DFT results

1. MgLa2Al (110) surface (P4/mmm, no. 123), 10.7 Å film: r²SCAN+D3(BJ)-ATM (remark: doubtful: the cells may differ in a second way, such as a distortion that only some of them made, so their differences needn't come from the stated change) work function 2.94 eV